Calculated properties

| formula | space group | case | theory | result |
|---|---|---|---|---|
| LuZn3P3 (lutetium zinc phosphide) | P6_3/mmc, No. 194 | - | r²SCAN | average net Bader charge per Lu atom 1.84 e; average net Bader charge per Zn atom 0.67 e; average net Bader charge per P atom -1.29 e |
| UH4C8O6 | P-1, No. 2 | - | r2SCAN+rVV10 | average net Bader charge per U atom 3.11 e; average net Bader charge per H atom 0.10 e; average net Bader charge per C atom 0.41 e; average net Bader charge per O atom -1.13 e |
| Ba4La3YTe8 (barium lanthanum yttrium telluride) | R-3m, No. 166 | - | r2SCAN+rVV10 | L* (CIELAB colour) 40; CIELAB a* 3; CIE b* -20; metric chroma C*ab 20 |
| Gd2Ge2O7 | P1 | - | r²SCAN | NV (300 K) 7.3e+20 cm⁻³; splitting between the top valence band and the next same-spin band 0.05 eV; energy spacing ΔE between the α- and β-spin valence-band tops 0.00 eV |
| SrCa6Sn3N2 | Cmmm | 119Sn Mössbauer spectrum | r²SCAN | average Mössbauer isomer shift (IS) referenced to CaSnO3 or SnO2 1.92 mm/s |
| Sc5Sb4Te | I4/m | - | r2SCAN+rVV10 | Fermi-level DOS including spin-orbit effects 0.26 per eV per atom |
| Ca4IrPd intermetallic | C2/c, No. 15 | - | r²SCAN | average volume per atom 27.3 Å³/atom |
| Pd4AgZn3 intermetallic | Pmmm, No. 47 | - | r²SCAN | bulk modulus K 153 GPa |
| RbCdInBr6 (rubidium cadmium indium bromide) | P312, No. 149 | - | r2SCAN+rVV10 | average volume per atom 35.4 Å³/atom |
| SrRh2InSi (strontium rhodium indium silicide) | P4/nmm, No. 129 | - | r²SCAN | Vzz(Sr) 3.80 ×10²¹ V/m²; ηQ(Sr) 0.00; magnitude of the Sr quadrupole coupling constant 28.0 MHz; frequency of the uppermost Sr NQR line 4.67 MHz; Vzz(In) -3.67 ×10²¹ V/m²; ηQ(In) 0.00 |
| Ir2Sn3 | P63/mmc | - | r²SCAN | 5d orbital population per Ir atom (occupied states) 8.2; occupied Ir 5d band centre relative to EF -2.59 eV; 5s orbital population per Sn atom (occupied states) 1.4; occupied Sn 5s band centre relative to EF -7.68 eV; 5p orbital population per Sn atom (occupied states) 2.5; occupied Sn 5p band centre relative to EF -3.68 eV |
| Rh2NiSi (rhodium nickel silicide) | Fm-3m, No. 225 | - | r²SCAN | 4d orbital population per Rh atom (occupied states) 8.4; occupied Rh 4d band centre relative to EF -3.38 eV; 3d orbital population per Ni atom (occupied states) 8.7; occupied Ni 3d band centre relative to EF -2.26 eV; 3p orbital population per Si atom (occupied states) 2.8; occupied Si 3p band centre relative to EF -5.11 eV |